AlH2Cl adsorbed on the Ir(111) surface | rev-vdW-DF2 (remark: this method missed its lab check on binding energies; a bond is so stretched that an adsorbate may be little more than its pieces) | ΔG_ads (harmonic approximation, 200 °C, 10 Pa) -2.83 eV | ΔG_ads (harmonic approximation, 300 °C, 10 Pa) -2.58 eV | ΔG_ads (harmonic approximation, 400 °C, 10 Pa) -2.33 eV